Calculated properties

Task: estimate the transition-state theory on rev-vdW-DF2//r2SCAN+rVV10 result for butanethiol adsorbed on amorphous SiO2 with 4.1 Si-CH3 per nm² (1.45 nm² cell) (remark: not checked against measurements; one patch of a glass that a learned potential made; the slab may have a lower form).
Answer: Arrhenius activation energy E$_{a}$,des for desorption of the intact molecule, T = 250 °C 0.45 eV, log10 of the molecular desorption rate constant in s⁻¹ at 150 °C 11.4 and log10 of the molecular desorption rate constant in s⁻¹ at 250 °C 12.5

Q: What does r2SCAN ΔSCF on r2SCAN+rVV10 geometries give for a Cl atom (in Cl5Si2; bonded to Si, and to Zn of the surface) of reacted Si2Cl6 (split into Cl5Si2 (on O and Zn) and Cl (on Ga)) on pristine am-InGaZnO$_{4}$ surface (coverage 0.86 per nm²) (remark: not checked against measurements; one small patch, and a learned potential made the glass; other products may be lower)?
A: The Cl 2p3/2 binding energy shift relative to Cl bonded to Si in gas-phase Si$_{2}$Cl$_{6}$ is -0.08 eV, the ΔBE_initial(Cl 2p3/2) vs. Cl bonded to Si in Si$_{2}$Cl$_{6}$(g) is 1.24 eV and the final-state contribution to the Cl 2p3/2 core-level shift relative to Cl bonded to Si in gas-phase Si$_{2}$Cl$_{6}$ is -1.32 eV.

Q: What does scalar-relativistic r2SCAN give for a free pair of neutral lithium and calcium atoms (lowest electronic state found, the interaction energy over the bare nuclei's repulsion) (remark: not checked against measurements)?
A: The screening function at r = 1.3 Å is 0.0128, the screening function at r = 1.4 Å is 0.0101, the screening function at r = 1.5 Å is 0.00816, the screening function at r = 1.6 Å is 0.00684, the screening function at r = 1.8 Å is 0.00495 and the screening function at r = 2 Å is 0.00340.

Q: What does rev-vdW-DF2 give for Ru(cyclo[CH2CHCHCHCHCH]) adsorbed on Ru(0001) precovered with 9.8 O per nm² (1.02 nm² cell)?
A: The nearest-neighbor distance from adsorbate Ru to surface Ru is 2.45 Å, the longest intra-adsorbate Ru-C bond length is 2.20 Å and the r$_{max}$(C–C), adsorbate-internal bonds is 1.51 Å.

Q: What does optB88-vdW//r2SCAN+rVV10 give for MoOCl4 adsorbed on a full inhibitor layer of butylphosphonic acid (bound by BuPO3H2 → PC4H10O3* + ½ H2; 5.9 per nm²) on clean molybdenum (110) surface (1.54 nm² cell) (remark: not checked against measurements; the adsorbed precursor is ionized, so this holds only at about one per cell)?
A: The adsorption energy for molecular (undissociated) adsorption, negative if favourable is -1.84 eV.

Task: estimate the HSE06 ΔSCF on r2SCAN+rVV10 geometries result for a Cl atom (bonded to B, and to Hf of the surface; one of 2 alike) of intact adsorbed BCl3 on hydroxylated monoclinic HfO2(-111), with 2.3 terminal OH and 2.3 bridging OH per nm² (coverage 0.76 per nm²) (remark: not checked against measurements; a bond of the surface opens).
Answer: Cl 2p3/2 binding energy shift relative to Cl bonded to B in gas-phase BCl$_{3}$ -2.76 eV